Calculated properties

| Crystal | Space group | Theory | Formation energy per atom [eV atom⁻¹] |
|---|---|---|---|
| tetragonal Sn2Hf2Sc2N | I4/mmm | r2SCAN | -1.0 |
| rhombohedral Ag2CaSrBr6 | R3 | r²SCAN+rVV10 | -1.6 |
| tetragonal Ga2Ru2CaC | P4/mmm | r2SCAN | -0.4 |
| triclinic Hf13S24 | P-1 | r2SCAN | -1.8 |
| orthorhombic AuAgLa3 | Cmcm | r2SCAN | -0.4 |
| Zn3Al2 | Fddd | r2SCAN | 0.1 |
| monoclinic CuC32N8Cl16 | C2/m | r²SCAN+rVV10 | 0.0 |
| triclinic Ga4InMg2 | P1 | r2SCAN | 0.0 |